Simulation summary

Pd6Pt [C2/m] | DFT-r2SCAN | density of states within about 0.2 eV of the Fermi level 2.000 states/eV per atom
Sr₂Mn₄PbSi₃ [Amm2, #38], at the lattice parameters of Sr₂Mn₄Si₃Ge | DFT-r2SCAN | density of states within about 0.2 eV of the Fermi level 0.440 states/eV per atom | spin polarisation near the Fermi level -18.90 % | largest spin moment on one atom 2.348 μB
TaCo [Pm-3m, #221] | DFT-PBEsol (remark: not the ground state) | density of states within about 0.2 eV of the Fermi level 1.231 states/eV per atom | mean Fermi velocity 2.527 10⁵ m/s | spin polarisation near the Fermi level -8.19 % | largest spin moment on one atom 1.298 μB
La₂Ir₃CuTl₄ [P-4m2, #115] | DFT-HSE06 (remark: without LO-TO splitting) | top optical phonon 172 cm-1
SnGeSi₃ [C2/m, #12] | MACE-MPA-0 (machine-learned potential) | volume 23.6 Å³/atom
Li2SnF6 [P312] | DFT-r2SCAN | energy of formation -2.96 eV/atom
In4NAs3 [P3m1], +3% uniaxial strain along [0001] | GFN1-xTB (tight binding) | volume 25.0 Å³/atom
Sc₂FeIn [P4/mmm, #123] | PBEsol+SOC | density of states within about 0.2 eV of the Fermi level 0.417 states/eV per atom